Formula & Space group & Case & Method & Remark & Result \\
\hline
MoNbS$_2$Se$_2$ & P$\bar{6}$m2 & in the unit cell of MoReS$_2$Se$_2$ & PBE+D3(BJ) & - & mean nearest-neighbour distance 2.479 angstrom; ⟨d$_{NN}$⟩ (Nb site, 6-fold coordination) 2.558 angstrom \\
tetragonal tin monoxide & - & under biaxial strain of +1.5% in the (001) plane, other dimensions fixed & PBE+D3(BJ) & - & mean nearest-neighbour distance 2.259 angstrom; minimum distance from O to its nearest neighbors 2.259 angstrom; maximum first-shell bond length around oxygen 2.259 angstrom \\
ZrSnHf$_2$Si$_2$O$_{12}$ & C2 & uniaxial [010] strain of -3%, laterally clamped & LDA & - & mean nearest-neighbour distance 1.745 angstrom; minimum distance from Sn to its nearest neighbors 1.908 angstrom; maximum first-shell bond length around tin 1.912 angstrom \\
SbFeO$_3$ & R3c & +2.25% [11$\bar{2}$0]/[0001] shear strain & PBEsol & - & mean nearest-neighbour distance 1.951 angstrom; minimum distance from O to its nearest neighbors 1.916 angstrom; maximum first-shell bond length around oxygen 2.180 angstrom \\
NiAs-type nickel bismuthide & - & under biaxial strain of +1.6% in the (11$\bar{2}$0) plane, other dimensions fixed & PBEsol & - & mean nearest-neighbour distance 2.674 angstrom; minimum distance from Ni to its nearest neighbors 2.626 angstrom; maximum first-shell bond length around nickel 2.735 angstrom \\
ordered CsGeCl$_{1.5}$Br$_{1.5}$ & Cm & +2.25% [001]/[010] shear strain & LDA & - & mean nearest-neighbour distance 2.754 angstrom; minimum distance from Cs to its nearest neighbors 3.577 angstrom; maximum first-shell bond length around cesium 3.881 angstrom \\
lanthanum rhodate & R$\bar{3}$c & in the unit cell of LaCoO$_3$ & PBE & - & mean nearest-neighbour distance 2.041 angstrom; ⟨d$_{NN}$⟩ (Rh site, 6-fold coordination) 1.982 angstrom \\
yttrium monotelluride & P$\bar{6}$m2 & in the unit cell of ZrTe & PBE & - & mean nearest-neighbour distance 2.930 angstrom; ⟨d$_{NN}$⟩ (Y site, 6-fold coordination) 2.930 angstrom \\
Ba$_2$CaWS$_6$ & I4/m & under biaxial strain of -3% in the (001) plane, other dimensions fixed & PBEsol & - & mean nearest-neighbour distance 2.516 angstrom; minimum distance from S to its nearest neighbors 2.325 angstrom; maximum first-shell bond length around sulfur 2.411 angstrom \\
Ni3Sn2Sb2 & C2/m & +3% uniaxial strain along [001], other dimensions held & LDA & - & mean nearest-neighbour distance 2.552 angstrom; minimum distance from Ni to its nearest neighbors 2.501 angstrom; maximum first-shell bond length around nickel 2.839 angstrom \\
ordered Sc$_{0.5}$In$_{0.5}$N & C2/m & +3.38% [100]/[010] shear strain & PBEsol & - & mean nearest-neighbour distance 2.228 angstrom; minimum distance from Sc to its nearest neighbors 2.199 angstrom; maximum first-shell bond length around scandium 2.332 angstrom \\
platinum digermanide & Cmce & in the unit cell of NiGe$_2$ & r2SCAN & - & mean nearest-neighbour distance 2.424 angstrom; ⟨d$_{NN}$⟩ (Pt site, 9-fold coordination) 2.523 angstrom \\
rhombohedral perovskite lanthanum gallate & - & uniaxial [0001] strain of +1.5%, laterally clamped & PBE & - & mean nearest-neighbour distance 2.093 angstrom; minimum distance from La to its nearest neighbors 2.411 angstrom; maximum first-shell bond length around lanthanum 2.411 angstrom \\
Ag$_4$CuAl$_5$ & P$\bar{6}$m2 & uniaxial [0001] strain of -2.25%, laterally clamped & PBEsol & - & mean nearest-neighbour distance 2.668 angstrom; minimum distance from Cu to its nearest neighbors 2.519 angstrom; maximum first-shell bond length around copper 2.519 angstrom \\
ordered MoSSe$_{0.5}$Te$_{0.5}$ & P3m1 & uniaxial [0001] strain of +2%, laterally clamped & PBE+D3(BJ) & - & mean nearest-neighbour distance 2.503 angstrom; minimum distance from Mo to its nearest neighbors 2.427 angstrom; maximum first-shell bond length around molybdenum 2.700 angstrom \\
Co3PdTe4 & P2/m & -3.6% biaxial strain in the (100) plane, other dimensions held & PBE & doubtful & mean nearest-neighbour distance 2.550 angstrom; minimum distance from Pd to its nearest neighbors 2.663 angstrom; maximum first-shell bond length around palladium 2.726 angstrom \\